DFT results

InGaZnO$_{4}$ in a low-density amorphous state at 5.24 g/cm³, O atom (bonded to 1 In, 1 Ga and 2 Zn; 2.83 Å from the defect) at an O vacancy (charge +2; the missing O was bonded to 1 In, 2 Ga and 1 Zn; nearest metals Ga at 1.9 Å, Ga at 2.0 Å, Zn at 2.1 Å, In at 2.5 Å and Zn at 3.7 Å) by DFT-r2SCAN (remark: not checked against measurements; a learned potential made the glass; includes a lasting rearrangement of the glass; without the cell's charged background, about 0.2 eV higher per unit of positive charge; with the core hole its sign may differ) => initial-state O 1s core-level binding energy shift relative to the O average in the defect-free film 0.33 eV, initial-state O 1s core-level binding energy shift relative to the same atom in the defect-free structure 0.02 eV